We ran HSE06 on the neutral v_Hf defect in Ag2CsHfRbSe4 (P2, monoclinic) (36-atom supercell, referenced to the pure elements) (remark: doubtful: it includes the strain energy of another functional's geometry) and found that its formation energy is 7.15 eV.